Calculated properties

Ti6IrBi in Pm-3, under 6 GPa; DFT (PBEsol); electronic DOS in a window of about ±0.2 eV centered on the Fermi energy 1.092 states/eV per atom